{"formula": "Cu2ZnSiSe3Te", "sg": "Cm", "case": "Mg-for-Cu substitution, substituted fraction x = 1/8", "xc": "SevenNet-l3i5 (machine-learned potential)", "substitution energy [eV]": -1.32}
{"formula": "Sr2WAgO6", "sg": "C2/m", "case": "Ca-for-Sr substitution, substituted fraction x = 1/6", "xc": "PBEsol", "substitution energy [eV]": 0.06}
{"formula": "diplatinum silicide", "sg": "I4/mmm", "case": "Cd-for-Si substitution, substituted fraction x = 1/8", "xc": "r2SCAN", "remark": "doubtful: the cell's symmetry or starting geometry may have kept it from a lower structure", "substitution energy [eV]": 2.30}
{"formula": "CuSO3", "sg": "C2/m", "case": "F substituting for O (2-fold site), 1 in 18", "xc": "r2SCAN+D4", "remark": "doubtful: it includes the strain energy of another functional's geometry", "substitution energy [eV]": -0.12}
{"formula": "MgTa2O6", "sg": "P42/mnm", "case": "Pt substituting for Mg, 1 in 4", "xc": "SG4", "substitution energy [eV]": 7.00}
{"formula": "Ru3RhAl4", "sg": "P4/mmm", "case": "Zn-for-Al substitution (next to 4 Rh and 4 Ru), substituted fraction x = 1/16", "xc": "AM05", "remark": "doubtful: it includes the strain energy of another functional's geometry", "substitution energy [eV]": 1.45}
{"formula": "HfZrAsP", "sg": "P63mc", "case": "Na substituting for Zr, 1 in 8", "xc": "HSE06", "remark": "doubtful", "substitution energy [eV]": 2.88}
{"formula": "GeBi2Te4", "sg": "R-3m", "case": "Mg-for-Bi substitution, substituted fraction x = 1/8", "xc": "r2SCAN+rVV10", "substitution energy [eV]": -0.88}